Calculated properties

## tetragonal PtIrYSi$_2$ (P4/nmm), (100) facet, 8.2 Å thick
HSE06 results
remark: doubtful: it includes the strain energy of another functional's geometry
surface energy σ: 1.92 J m⁻²